First-principles data

1. a-Si3N4 slab terminated by NH2 (4.3 nm⁻²) and NH (4.3 nm⁻²), reaction Ru(chd)(CO)3 → Ru(chd)(CO)2* + CO (Ru(chd)(CO)3 = tricarbonyl(1,3-cyclohexadiene)ruthenium) at a full inhibitor layer of acetic acid (bound by AcOH + NH2* → C2H3O2* + NH3; 4.3 per nm²), less one molecule per cell,, 10 Pa gas pressure, 1.16 nm² cell: transition-state theory on ωB97M-V//r²SCAN+rVV10 (remark: not checked against measurements; an unconfirmed saddle; its edge-sharing tetrahedra may be unusually reactive; one patch of a glass that a learned potential made; the slab has a lower form; with estimated vibrations) Arrhenius activation energy of the reaction from the adsorbed state (250 °C) 1.50 eV, log10 of the rate constant of the reaction from the adsorbed state in s⁻¹ (250 °C) -0.6, log10 of the reverse rate constant in s⁻¹ (250 °C) 6.5, log10 of the reaction probability per collision (250 °C) -11.2
2. a-SiO2 (4.1 OH/nm²), reaction O-H* + butanal → O-(butanal·H)*, 10 Pa gas pressure, 1.45 nm² cell: transition-state theory on r²SCAN+rVV10 (remark: this method missed its lab check on sticking probabilities; one patch of a glass that a learned potential made; the slab has a lower form) Arrhenius activation energy of the reaction from the adsorbed state (250 °C) 1.12 eV, log10 of the prefactor of the reaction from the adsorbed state in s⁻¹ (250 °C) 12.4, log10 of the rate constant of the reaction from the adsorbed state in s⁻¹ (250 °C) 1.5, log10 of the reverse rate constant in s⁻¹ (250 °C) 6.7, log10 of the forward rate per site in s⁻¹, ignoring the reverse reaction (250 °C) -1.6
3. clean tungsten (110) surface, reaction Hf(NMe2)4 → C8H23HfN4* + H* (by C-H scission; Hf(NMe2)4 = tetrakis(dimethylamido)hafnium) at a full inhibitor layer of 1,3-diisopropylimidazol-2-ylidene (bound by IiPr → C9H15N2* + ½ H2; 1.3 per nm²), 10 Pa gas pressure, 1.48 nm² cell: transition-state theory on r²SCAN+rVV10 (remark: not checked against measurements; with estimated vibrations) Arrhenius activation energy of the reaction from the adsorbed state (250 °C) 0.45 eV, log10 of the prefactor of the reaction from the adsorbed state in s⁻¹ (250 °C) 8.5, log10 of the rate constant of the reaction from the adsorbed state in s⁻¹ (250 °C) 4.1, log10 of the reverse rate constant in s⁻¹ (250 °C) -1.1, log10 of the reaction probability per collision (250 °C) -5.4
4. a-HfO2 (6.7 OH/nm²), reaction O-H* + Hf(NMe2)4 → O-Hf(NMe2)3* + HNMe2 (Hf(NMe2)4 = tetrakis(dimethylamido)hafnium) at a full inhibitor layer of 1,2,4-triazole (bound by triazole + OH* → C2H2N3* + H2O; 4.2 per nm²), less one molecule per cell,, 10 Pa gas pressure, 1.19 nm² cell: transition-state theory on rev-vdW-DF2//r²SCAN+rVV10 (remark: not checked against measurements; from a constrained structure, not a true saddle; one patch of a glass that a learned potential made; the top may be a constrained point on the way into the layer; with estimated vibrations) Arrhenius activation energy of the reaction from the adsorbed state (250 °C) 0.62 eV, log10 of the rate constant of the reaction from the adsorbed state in s⁻¹ (250 °C) 7.1, log10 of the reverse rate constant in s⁻¹ (250 °C) 3.4, log10 of the reaction probability per collision (250 °C) -9.7
5. a-Al2O3 (7.2 OH/nm²), reaction C6H4N3* + H2 → benzotriazole + H* at a full inhibitor layer of benzotriazole (bound by benzotriazole + OH* → C6H4N3* + H2O; 3.6 per nm²), 10 Pa gas pressure, 1.11 nm² cell: transition-state theory on rev-vdW-DF2//r²SCAN+rVV10 (remark: r2SCAN+rVV10 missed its lab check on layers' densities and losses; includes a surface proton's move; one patch of a glass that a learned potential made; other bonds change too; the slab has a lower form) Arrhenius activation energy of the reaction from the adsorbed state (250 °C) 1.65 eV, log10 of the rate constant of the reaction from the adsorbed state in s⁻¹ (250 °C) -5.1
6. clean ruthenium (0001) surface, reaction CoCp(CO)2 → Co(C5H5)(CO)* + CO* (CoCp(CO)2 = dicarbonyl(cyclopentadienyl)cobalt) at a full inhibitor layer of aniline (bound by aniline → C6H6N* + ½ H2; 1.9 per nm²), less one molecule per cell,, 10 Pa gas pressure, 1.57 nm² cell: transition-state theory on r²SCAN+rVV10 (remark: not checked against measurements; with estimated vibrations) Arrhenius activation energy of the reaction from the adsorbed state (250 °C) 0.63 eV, log10 of the prefactor of the reaction from the adsorbed state in s⁻¹ (250 °C) 13.1, log10 of the rate constant of the reaction from the adsorbed state in s⁻¹ (250 °C) 7.0, log10 of the reverse rate constant in s⁻¹ (250 °C) 3.9, log10 of the forward rate per site in s⁻¹, ignoring the reverse reaction (250 °C) 4.2